Within r2SCAN+rVV10, Co substituting for Ru in RuAgO4 [C2/c] (1 in 4) is found to have a density of electronic states g(E) within roughly 0.4 eV on either side of the Fermi level of 0.403 states/eV per atom.
Ti5Si [Cmmm, #65] was studied in BEEF-vdW (remark: doubtful: it includes the strain energy of another functional's geometry), where its enthalpy of formation equals -0.27 eV/atom.
The (11-20) surface of BaAlSnH [P3m1] (6.9 Å film) was studied in r2SCAN, where its surface energy per unit area equals 0.79 J m⁻².
PbCd3Se2Te2 [Cm] was studied in HSE06, where its computed largest gap near EF equals 1.535 eV and its computed energy gap between occupied and unoccupied states equals 1.535 eV.
Within HSE06, the (100) surface of Ba2HoTaO6 [I4/m] (5.9 Å film) is found to have a net magnetization of 0.40 μB per atom.
K4ThO4 [C2/m, #12] was studied in HSE06, where its enthalpy of formation equals -2.06 eV/atom.
Within HSE06, a neutral Ba vacancy (site 1 of 3) in Ba5Sr4Ca4 [P-1] (26-atom cell) is found to have a density of electronic states g(E) within roughly 0.4 eV on either side of the Fermi level of 1.186 states/eV per atom.
Within r2SCAN+SOC, Nb2V2C3 (001) [C2/m, #12] (film 10.0 angstroms in thickness) (remark: doubtful: it includes the strain energy of another functional's geometry) is found to have a surface energy per unit area of 2.36 J m⁻².
The (11-20) surface of Na2LiCoH6 [P-3m1] (10.0 Å film) was studied in LDA (remark: doubtful: it includes the strain energy of another functional's geometry), where its surface energy per unit area equals 0.50 J m⁻².
ordered ZrGe1.5Si0.5N4 [Imm2, #44] was studied in PBEsol, where its density of electronic states g(E) within roughly 0.4 eV on either side of the Fermi level equals 0.063 states/eV per atom.
Within PBEsol, Sr4Cu2Al3 [C2/m, #12] is found to have an a of 16.70 Å, a b of 4.009 Å, a unit-cell parameter c of 7.723 Å, a volumetric mass density of 3.787 g/cm³, a ⟨dNN⟩ of 2.823 Å and a cell angle beta (conventional cell) of 108.7 degrees.
ordered Hf0.5Ti0.5TaSe4 [Cm, #8] was studied in rVV10, where its density of electronic states g(E) within roughly 0.4 eV on either side of the Fermi level equals 0.436 states/eV per atom.